{"formula": "isolated slab with 6 metal-atom layers built from bulk ferroelectric Pca21 ZrO2 in the (001) orientation", "case": "polar axis c, 1×2 cell, 2 OH⁻ on the positive face and 2 H⁺ on the negative face, co-doped with 1 Nb for Zr and 1 N for O per 53 Å² cell, dopants in the outermost cation layer at the positive face", "xc": "one-shot HSE06 on r2SCAN+rVV10 orbitals and geometries", "remark": "not checked against measurements; includes a lasting rearrangement of the host", "niobium dissolution energy (monoclinic NbON in, monoclinic ZrO2 out) [eV per Nb]": -0.629}